HSE06 hybrid DFT run on m-HfO2, Sn-Y pair (Sn_Hf–Y_Hf), charge 0, spin 1/2, about C1 symmetry, nucleus: O with 3 Hf at 2.04 to 2.13 Å, 2.77 Å from the atom with the most spin finished: principal component of A(¹⁷O) with the smallest absolute value = 0.28 MHz, ¹⁷O A-tensor eigenvalue of intermediate magnitude = 0.43 MHz, ¹⁷O principal hyperfine coupling constant (largest in magnitude) = -11.9 MHz, core-polarisation term of the isotropic ¹⁷O HFCC = 3.25 MHz